Simulation summary

PW6B95-D3(BJ)//ωB97X-D3(BJ) gives the metathesis reaction SiBr$_4$ + AlH(CH$_3$)$_2$ → SiHBr$_3$ + Al(CH$_3$)$_2$Br in the gas phase (remark: not checked against measurements) a ΔH$_{TS}$ (298 K, singlet, step 2 of 2, vs. separated reactants) of -22.4 kJ/mol.

r²SCAN-D4//ωB97X-D3(BJ) gives the gas-phase reaction Ru(C2H5)Cp(CO)2 + cyclo[CH2SiH2CH2SiH2] → Ru(CH2SiH2CH2SiH2CH2CH3)Cp(CO)2 (second reactant: a molecular model of a carbosilane ring of two Si; surface modeled: a low-k organosilicate) (remark: not checked against measurements; part of the path wasn't followed, so the barrier may be higher) a ΔH$_{TS}$ (298 K, singlet, step 1 of 2, vs. separated reactants) of 208.1 kJ/mol.

ωB97M-V//ωB97X-D3(BJ) gives the gas-phase silylation Rh(hfac)(CO)2 + Si2H6 → Rh(SiH3)(CO)2 + SiH3OC(CF3)(CHC(CF3)(O)) (hfac: hexafluoroacetylacetonate) (remark: not checked against measurements) a ΔH$_{TS}$ (298 K, singlet, step 2 of 2, vs. separated reactants) of 76.3 kJ/mol.

CCSD(T)//ωB97X-D3(BJ) predicts that the reaction of MoO$_2$Br$_2$ with Si$_2$H$_6$ to form MoO$_2$(SiH$_3$)Br and SiH$_3$Br in the gas phase (remark: not checked against measurements; DFT didn't confirm the whole path; part of the path wasn't followed, so the barrier may be higher; its basis overbinds saddles with such heavy atoms, so the barrier is probably too low) has a singlet TS enthalpy at 298 K with respect to the isolated reactants of 126.6 kJ/mol.

r²SCAN-D4//ωB97X-D3(BJ) gives the gas-phase ligand exchange TiI4 + TiCl4 → TiClI3 + TiCl3I (remark: not checked against measurements) a ΔH$_{TS}$ (298 K, singlet, step 2 of 2, vs. separated reactants) of 22.9 kJ/mol.

PW6B95-D3(BJ)//ωB97X-D3(BJ) gives the reaction of RhCl(PF3)2 with N2H4 to form Rh(NH2NH)(PF3)2 and HCl in the gas phase (remark: the same calculation in ωB97M-V missed its lab check on activation energies) a ΔH$_{TS}$ (298 K, singlet, step 1 of 2, vs. separated reactants) of -51.2 kJ/mol.

PW6B95-D3(BJ)//ωB97X-D3(BJ) gives the reaction in which gaseous MoF$_6$ and Al(N(CH$_3$)$_2$)3 swap ligands to produce gaseous Mo(N(CH$_3$)$_2$)F$_5$ and Al(N(CH$_3$)$_2$)2F (remark: not checked against measurements) a ΔH$_{TS}$ (298 K, singlet, step 2 of 2, vs. separated reactants) of -130.4 kJ/mol.

PBE0-D3(BJ)//ωB97X-D3(BJ) predicts that the gas-phase ligand exchange Nb((CH3)3CN)(N(CH3)2)3 + BH3 → NbH((CH3)3CN)(N(CH3)2)2 + BH2N(CH3)2 (remark: not checked against measurements) has a ΔH$_{TS}$ (298 K, singlet, step 2 of 2, vs. separated reactants) of -95.1 kJ/mol.

PBE0-D3(BJ)//ωB97X-D3(BJ) predicts that the gas-phase reaction Al(CH3CH(CH3)O)(CH3)2 + Si(NH2)4 → Al(CH3)2(NH2) + Si(NH2)3(OCH(CH3)2) (second reactant: a molecular model of an amino group; surface modeled: silicon nitride) (remark: not checked against measurements) has a ΔH$_{TS}$ (298 K, singlet, step 1 of 2, vs. separated reactants) of -61.7 kJ/mol.

PBE0-D3(BJ)//ωB97X-D3(BJ) gives the metathesis reaction TiBr$_4$ + BCl$_3$ → TiBr$_3$Cl + BBrCl$_2$ in the gas phase (remark: not checked against measurements) a ΔH$_{TS}$ (298 K, singlet, step 1 of 2, vs. separated reactants) of 30.7 kJ/mol.

ωB97M-V//ωB97X-D3(BJ) predicts that the metathesis reaction InCl$_3$ + Al(C$_2$H$_5$)$_3$ → In(C$_2$H$_5$)Cl$_2$ + Al(C$_2$H$_5$)$_2$Cl in the gas phase (remark: not checked against measurements; the saddle lies below the separated products; part of the path wasn't followed, so the barrier may be higher) has a singlet TS enthalpy at 298 K with respect to the isolated reactants of -122.5 kJ/mol.

r²SCAN-D4//ωB97X-D3(BJ) predicts that the metathesis reaction IrF$_6$ + SiH$_2$I$_2$ → IrF$_5$I + SiH$_2$FI in the gas phase (remark: not checked against measurements; one step's saddle wasn't found in DFT; strong spin-orbit coupling is left out) has a transition-state enthalpy at 298 K (relative to the separated reactants, quartet path, step 2 of 2) of 7.0 kJ/mol.

ωB97M-V//ωB97X-D3(BJ) gives the gas-phase oxygen transfer CoCp(CO) + N2O → CoOCp(CO) + N2 (remark: this method missed its lab check on activation energies; part of the path wasn't followed, so the barrier may be higher) an enthalpy of the transition state at 298 K relative to the separated reactants for step 1 of 2 on the triplet pathway of 81.4 kJ/mol.

ωB97M-V//ωB97X-D3(BJ) gives the gas-phase reaction SiCl3(CH2CH2CH3) + Si(NH2)(OSiH3)3 → SiCl2(NH2)(CH2CH2CH3) + SiCl(OSiH3)3 (second reactant: a molecular model of an amino group on oxide; surface modeled: silicon oxynitride) (remark: not checked against measurements) a ΔH$_{TS}$ (298 K, singlet, step 1 of 2, vs. separated reactants) of 40.5 kJ/mol.

r²SCAN-D4//ωB97X-D3(BJ) predicts that the gas-phase ligand exchange Pt(MeCp)(CH3)3 + AlH(CH3)2 → PtH(MeCp)(CH3)2 + Al(CH3)3 (remark: not checked against measurements) has a ΔH$_{TS}$ (298 K, singlet, step 1 of 2, vs. separated reactants) of 21.0 kJ/mol.

r²SCAN-D4//ωB97X-D3(BJ) gives the homogeneous gas reaction MoO$_2$Br$_2$ + SiF$_2$ → MoO$_2$(SiBrF$_2$)Br (bond insertion) (remark: the same calculation in ωB97M-V missed its lab check on activation energies; a lower saddle may exist; part of the path wasn't followed, so the barrier may be higher) a singlet TS enthalpy at 298 K with respect to the isolated reactants of -1.4 kJ/mol.

ωB97M-V//ωB97X-D3(BJ) gives the metathesis reaction BCl$_3$ + AlH$_3$ → BHCl$_2$ + AlH$_2$Cl in the gas phase (remark: not checked against measurements) a ΔH$_{TS}$ (298 K, singlet, step 2 of 2, vs. separated reactants) of -97.3 kJ/mol.

ωB97M-V//ωB97X-D3(BJ) gives the gas-phase ligand exchange Ru(Me-amd)2(CO)2 + Al(CH3)3 → Ru(Me-amd)(CH3)(CO)2 + Al(Me-amd)(CH3)2 (Me-amd: N,N'-dimethylacetamidinate) (remark: not checked against measurements) a ΔH$_{TS}$ (298 K, singlet, step 2 of 2, vs. separated reactants) of -85.9 kJ/mol.

PBE0-D3(BJ)//ωB97X-D3(BJ) gives the metathesis reaction BF$_3$ + BCl$_3$ → BClF$_2$ + BCl$_2$F in the gas phase (remark: not checked against measurements) a ΔH$_{TS}$ (298 K, singlet, step 1 of 2, vs. separated reactants) of 56.8 kJ/mol.

ωB97M-V//ωB97X-D3(BJ) gives the reaction in which gaseous WF$_6$ and Al(N(CH$_3$)$_2$)3 swap ligands to produce gaseous W(N(CH$_3$)$_2$)F$_5$ and Al(N(CH$_3$)$_2$)2F (remark: not checked against measurements) a ΔH$_{TS}$ (298 K, singlet, step 1 of 2, vs. separated reactants) of 0.7 kJ/mol.

r²SCAN-D4//ωB97X-D3(BJ) predicts that the gas-phase ligand exchange Ti(N(CH3)2)4 + BH3 → TiH(N(CH3)2)3 + BH2N(CH3)2 (remark: not checked against measurements) has a ΔH$_{TS}$ (298 K, singlet, step 2 of 2, vs. separated reactants) of -85.0 kJ/mol.

r²SCAN-D4//ωB97X-D3(BJ) gives the gas-phase insertion MoO2I2 + SiCl2 → MoO2(SiCl2I)I (remark: the same calculation in ωB97M-V missed its lab check on activation energies; a lower saddle may exist) a ΔH$_{TS}$ (298 K, singlet, step 2 of 2, vs. separated reactants) of -85.2 kJ/mol.

PBE0-D3(BJ)//ωB97X-D3(BJ) predicts that the gas-phase ligand exchange CoCp2 + AlCl3 → CoCpCl + AlCpCl2 (remark: not checked against measurements; spin-contaminated) has a transition-state enthalpy at 298 K (relative to the separated reactants, doublet path, step 2 of 2) of -30.0 kJ/mol.

PBE0-D3(BJ)//ωB97X-D3(BJ) gives the gas-phase reaction Al(CH3)3 + Si(OH)3(Si(OH)3) → Al(Si(OH)3)(CH3)2 + Si(OH)3(CH3) (second reactant: a molecular model of an oxygen vacancy, which is an Si-Si bond; surface modeled: silica) (remark: not checked against measurements; another of the model's groups binds in the highest saddle, which may lie too low) a ΔH$_{TS}$ (298 K, singlet, step 2 of 2, vs. separated reactants) of 49.3 kJ/mol.

PW6B95-D3(BJ)//ωB97X-D3(BJ) predicts that gas-phase ligand exchange between Ir(acac)(CO)2 and SiH2I2 forming IrI(CO)2 and SiH2IOC(CH3)(CHC(CH3)(O)) (acac: acetylacetonate) (remark: not checked against measurements) has a ΔH$_{TS}$ (298 K, singlet, step 2 of 2, vs. separated reactants) of 57.4 kJ/mol.

PBE0-D3(BJ)//ωB97X-D3(BJ) predicts that Ir(acac)(CO)$_2$ + SiH$_2$Cl$_2$ → IrCl(CO)$_2$ + SiH$_2$ClOC(CH$_3$)(CHC(CH$_3$)(O)) (ligand exchange, gas phase) (acac: acetylacetonate) (remark: not checked against measurements) has a ΔH$_{TS}$ (298 K, singlet, step 2 of 2, vs. separated reactants) of 84.4 kJ/mol.

PBE0-D3(BJ)//ωB97X-D3(BJ) gives the gas-phase reaction Al(CH3CH(CH3)O)(CH3)2 + cyclo[OSiH2OSiH2OSiH2] → Al(OSiH2OSiH2OSiH2OCH(CH3)2)(CH3)2 (second reactant: a molecular model of a siloxane ring of three Si; surface modeled: silica) (remark: not checked against measurements) a ΔH$_{TS}$ (298 K, singlet, step 2 of 2, vs. separated reactants) of -87.6 kJ/mol.

CCSD(T)//ωB97X-D3(BJ) predicts that the formation of Rh(NH$_2$)$_2$Cl(CO) from RhCl(CO) and N$_2$H$_4$ by gas-phase oxidative addition (remark: the same calculation in ωB97M-V missed its lab check on activation energies; part of the path wasn't followed, so the barrier may be higher; a far lower saddle may exist; its basis overbinds saddles with such heavy atoms, so the barrier is probably too low) has a transition-state enthalpy at 298 K (relative to the separated reactants, triplet path) of 41.7 kJ/mol.

PBE0-D3(BJ)//ωB97X-D3(BJ) predicts that the gas-phase ligand exchange Rh(CH2CHCHCH2)Cp + AlH3 → RhH(CH2CHCHCH2) + AlH2Cp (remark: not checked against measurements; one step's saddle wasn't found in DFT) has a ΔH$_{TS}$ (298 K, singlet, step 1 of 2, vs. separated reactants) of 8.1 kJ/mol.

PBE0-D3(BJ)//ωB97X-D3(BJ) predicts that the metathesis reaction Ir(CH$_2$CHCH$_2$)(CO)$_3$ + Si$_2$H$_6$ → IrH(CO)$_3$ + CH$_2$CHCH$_2$SiH$_2$SiH$_3$ in the gas phase (remark: not checked against measurements; part of the path wasn't followed, so the barrier may be higher; one step's saddle wasn't found in DFT) has a ΔH$_{TS}$ (298 K, singlet, step 2 of 2, vs. separated reactants) of 86.3 kJ/mol.

r²SCAN-D4//ωB97X-D3(BJ) predicts that the gas-phase ligand exchange Al(C2H5)3 + AlH3 → AlH(C2H5)2 + AlH2(C2H5) (remark: not checked against measurements) has a ΔH$_{TS}$ (298 K, singlet, step 2 of 2, vs. separated reactants) of -74.0 kJ/mol.

PW6B95-D3(BJ)//ωB97X-D3(BJ) predicts that the gas-phase ligand exchange WO2Cl2 + AlH3 → WH(O)2Cl + AlH2Cl (remark: not checked against measurements) has a ΔH$_{TS}$ (298 K, singlet, step 2 of 2, vs. separated reactants) of -87.0 kJ/mol.